When monoclinic TiNi3GeSi3 (Pm, #6) is calculated with PET-OMat-S (machine-learned potential) (remark: doubtful: it relaxed to a cell whose proportions differ from the given one's by over 8%), the lowest ω_opt(Γ) (< 0 if imaginary) is 108.2 cm^-1.